Calculated properties

| Compound | System | Functional | Remark | Change in initial-state W 4f binding energy caused by the defect at one atom 2.0 Å from its centre [eV] | Initial-state W 4f BE shift due to the defect for the atom with the lower of 2 distinct values 2.1 Å from its center [eV] | Defect-induced ΔEB(W 4f) (initial state, one atom 2.1 Å from the defect center, higher of 2 distinct values there) [eV] | Change in initial-state O 1s binding energy caused by the defect at one atom 2.8 Å from its centre [eV] | Change in initial-state O 1s binding energy caused by the defect at one atom 2.9 Å from its centre [eV] | Change in initial-state O 1s binding energy caused by the defect at one atom 3.0 Å from its centre [eV] |
|---|---|---|---|---|---|---|---|---|---|
| W(110)/a-SiO2/W(110) (+1.8 O/nm²) | interstitial O (1.2 Å outside the electrode's outer plane; nearest its centre are O at 0.0 Å, W at 2.0 Å and W at 2.1 Å) in a stack | PBEsol on r2SCAN geometries | atoms' shifts narrowly missed their lab check; one small model of the interface; the stack has a lower, rebuilt form | 0.13 | 0.27 | 0.36 | -0.14 | -0.17 | -0.10 |